Simulation summary

Within HSE06, BiCu3I6 (No. 162) is found to have a calculated bandgap of 2.2 eV.
Ba3Ca2Mo2O12Sr (No. 115) was studied in r2SCAN, where its calculated bandgap equals 2.5 eV.
Experimentally, In4Sn3O12 (phase not stated) has an optical gap of 3.5 eV (film, 1e+21 carriers per cm³, 298 K, rough value, sputtered at room temperature, degenerate n-type, optical transmission). In4Sn3O12 (P-1) was studied in HSE06, where its calculated bandgap equals 2.8 eV.
Within HSE06, Rb2TlIn2 (I4/mmm) is found to have a calculated bandgap of 0.5 eV.
CsYTe4 (P4/nbm) was studied in HSE06, where its calculated bandgap equals 0.7 eV.
CsAuO (Cmcm) was studied in HSE06, where its calculated bandgap equals 2.7 eV.
IrKS2 (No. 166) was studied in DD-r2SCANH with spin-orbit coupling, where its calculated bandgap equals 2.4 eV.
Within r2SCAN+rVV10, PdS4Zr2 (No. 164) is found to have a calculated bandgap of 0.0 eV.
Hf2N4Zr (No. 166) was studied in PBE, where its calculated bandgap equals 1.0 eV.
F6Li2Si (No. 150) was studied in HSE06, where its calculated bandgap equals 11.0 eV.
Within HSE06, I5Lu7Te8 (No. 8) is found to have a calculated bandgap of 1.7 eV.
H6Na2Pt (No. 225) was studied in HSE06, where its calculated bandgap equals 4.7 eV.